Simulation summary

1. Nb2W2Se7Te (Cm): PBE+D3(BJ) mean Nb–neighbor distance (6 nearest neighbors) 2.599 Å